Computed values

We ran DFT-HSE06 on a neutral missing Pd atom (V_Pd) in CaPdCuGa (space group R3m, No. 160) (32-atom cell) and found that its density of states N(E) averaged over approximately EF ± 0.4 eV is 0.375 states/eV per atom.
We ran HSEsol on Zr substituting for Nb (site 1 of 2) in CoNb3S6 (space group P6322) (1 in 12) (remark: doubtful: a missing or small moment may come from starting with too little spin, or none) and found that its density of states N(E) averaged over approximately EF ± 0.4 eV is 0.196 states/eV per atom.
When a neutral V vacancy in Ta4VN5 (space group P-6m2) (40-atom cell) is calculated with DFT-r2SCAN, the density of states N(E) averaged over approximately EF ± 0.4 eV is 0.237 states/eV per atom, the spin polarization around the Fermi energy is 34.69 %, the net μ_spin per cell is 1.707 μ_B and the maximum site-projected spin moment is 0.616 μ_B.
When Y2Co4Si3P (space group P4mm, No. 99) is calculated with DFT-r2SCAN, the density of states N(E) averaged over approximately EF ± 0.4 eV is 0.524 states/eV per atom and the maximum site-projected spin moment is 0.678 μ_B.
We ran LAK on Sn6GaGe8C3 (space group P1, No. 1) (far pair) and found that its density of states N(E) averaged over approximately EF ± 0.4 eV is 0.101 states/eV per atom.
We ran rVV10 on a Sc-for-Te substitution (Sc_Te) in hexagonal GaTe (1 in 16) and found that its density of states N(E) averaged over approximately EF ± 0.4 eV is 0.225 states/eV per atom.
When a Si-for-Pt substitution (Si_Pt) in Cr3Si-type Ti3Pt (1 in 8) is calculated with DFT-HSE06, the density of states N(E) averaged over approximately EF ± 0.4 eV is 0.759 states/eV per atom.
We ran BEEF-vdW on a neutral missing Ge atom (V_Ge) (site 2 of 5) in Si8Ge5Sn3 (space group P1, No. 1) (32-atom cell) and found that its density of states N(E) averaged over approximately EF ± 0.4 eV is 0.191 states/eV per atom.